When AgSnO(AsO4) (space group C2/c) is calculated with r2SCAN shifted to the HSE06 gap, the theoretical absorption onset relative to the band gap is 0.85 eV, the direct absorption edge (α = 10 μm⁻¹) is 5.08 eV, the linear absorption coefficient (direct transitions, 589 nm) is 0.00 per μm and the photovoltaic efficiency limit of a 0.5 μm film from direct optical transitions is 4.9 %. When Tl4LaNp3O12 (space group Im-3m) is calculated with DFT-r2SCAN, the E(VB) − E(VB−1) in the spin channel of the valence-band maximum is 0.37 eV. When Tl3TiCl6 (space group P2_1/c) is calculated with r2SCAN+U+rVV10, the electron DOS mass mde is 4.9 m0, the Nc at room temperature is 2.7e+20 cm^-3, the ΔE to next CB (same spin) is 0.00 eV, the energy separation to the opposite-spin conduction band minimum is 0.53 eV, the mh is 5.4 m0 and the mdh* is 4.6 m0. When Mn2GaCrO6 (space group P1) is calculated with r2SCAN+U, the E(VB) − E(VB−1) in the spin channel of the valence-band maximum is 0.08 eV. When CaYAuTe2Se (space group Cmcm) is calculated with r2SCAN+rVV10, the distance to the convex hull is 104 meV atom⁻¹, the cohesive energy of the solid is 4.41 eV atom⁻¹, the calculated density is 6.80 g/cm³ and the E_form (SOC) is -1.387 eV atom⁻¹. We ran DFT-r2SCAN on the 121Sb Mössbauer spectrum of Pd5SbTe (space group P4/mmm) and found that its Sb Mössbauer isomer shift with respect to InSb is 1.41 mm/s, its signed quadrupole coupling constant (QCC) of Sb is 1.78 mm/s, its electric field gradient (EFG) Vzz at antimony nuclei is -4.05 ×10²¹ V/m² and its Sb quadrupolar asymmetry parameter ηQ is 0.00. We ran DFT-r2SCAN on LaFeCoC2 (space group I-4m2) and found that its occupied Co 3d band centre relative to EF is -2.70 eV, its carbon 2p occupation number per atom is 3.2 and its occupied C 2p band centre relative to EF is -4.56 eV. We ran r2SCAN+rVV10 on BaPtAuBi2 (space group P21/m) and found that its cell volume per atom is 27.0 Å^3/atom. We ran DFT-r2SCAN on La3Ag2In2 (space group C2/m) and found that its electronic density of states at the Fermi level N(EF) is 0.62 per eV per atom. We ran DFT-r2SCAN on V2IrN (space group R3m) and found that its average QTAIM charge of V is 1.34 e, its average QTAIM charge of Ir is -0.97 e and its average QTAIM charge of N is -1.70 e. We ran DFT-r2SCAN on MgCu4Bi (space group F-43m) and found that its average QTAIM charge of Mg is 1.58 e, its average QTAIM charge of Cu is -0.34 e and its average QTAIM charge of Bi is -0.24 e. We ran DFT-r2SCAN on Y2Zn3Al (space group Fmmm) and found that its electronic density of states at the Fermi level N(EF) is 0.53 per eV per atom. When CsZnSbSe3 (space group P2_1/m) is calculated with r2SCAN+rVV10, the mean Bader atomic volume of cesium is 37.5 Å³, the mean Bader atomic volume of zinc is 14.3 Å³, the mean Bader atomic volume of antimony is 22.5 Å³ and the mean Bader atomic volume of selenium is 35.6 Å³. We ran DFT-HSE06 on C16H24AgKN4O12 (space group I4/m) and found that its theoretical minimum direct band gap is 3.41 eV and its theoretical band gap with SOC is 3.42 eV. We ran DFT-r2SCAN on BaAuSi (space group P-6m2) and found that its barium 5p occupation number per atom is 6.0, its occupied Ba 5p band centre relative to EF is -13.41 eV, its gold 5d occupation number per atom is 9.6, its occupied Au 5d band centre relative to EF is -4.85 eV, its silicon 3p occupation number per atom is 3.6 and its occupied Si 3p band centre relative to EF is -2.00 eV. When CoNiPt6 (space group P4/mmm) is calculated with DFT-r2SCAN, the unscreened plasma frequency is 5.88 eV, the vF,rms is 4.05 ×10⁵ m/s, the figure of merit ρ0λ is 6.86 ×10⁻¹⁶ Ω m², the minimum unscreened plasma frequency is 5.73 eV, the maximum Drude plasma frequency is 5.96 eV and the ρ0λ along the best axis is 6.62 ×10⁻¹⁶ Ω m².